Calculated properties

optB88-vdW//rev-vdW-DF2 gives CH₂CH* → C₂H₂* + H* on Mo(111) (remark: not checked against measurements) a reaction energy at infinite separation of the adsorbed species of -0.65 eV.
optB88-vdW//rev-vdW-DF2 predicts that cyclo[CH(SiH₃)CHCHCHCH](ads) → Cp(ads) + SiH₃(ads) on the Si-terminated (111) surface of C54-TiSi₂ (remark: not checked against measurements; the surface itself rearranges) has a reaction energy at infinite separation of the adsorbed species of -0.51 eV.